Calculated properties

formula & symmetry & system & functional & atomic volume [Å3/atom] \\
\hline
MnPd5 & Amm2 & +1.5% uniaxial strain along [100] & r2SCAN & 15.0 \\
WSn$_{2}$S$_{6}$ & C2/m & -1% axial strain in the [010] direction & r²SCAN+rVV10 & 22.2 \\
Y$_{2}$CoIr$_{2}$Au & C2/m & - & HISS & 18.0 \\
Mo$_{2}$SSe$_{3}$ & P3m1 & -3% (0001) biaxial strain & rev-vdW-DF2 & 18.9 \\
Mn$_{6}$GaGe & P4/mmm & +1% (100) biaxial strain & PBEsol & 12.1 \\
FeSi$_{4}$O$_{4}$ & Cmmm & - & rev-vdW-DF2 & 11.8 \\
LiCe$_{2}$RuO$_{6}$ & C2/m & - & PBEsol & 11.3 \\
NbCr$_{4}$Al$_{3}$ & P4/mmm & - & r2SCAN & 14.4 \\
Mo$_{2}$WAl & P4/mmm & - & PBEsol & 15.3 \\
Ni$_{4}$Au$_{2}$Ag$_{3}$ & C2/m & - & PET-OMat-S (machine-learned potential) & 14.6 \\
Sr$_{3}$Cu$_{2}$Zn$_{2}$As$_{4}$ & P$\bar{3}$m1 & - & PBEsol & 21.8 \\
ScPtAuCu & Pmmm & +0.75% biaxial strain in the (001) plane & r2SCAN & 16.0 \\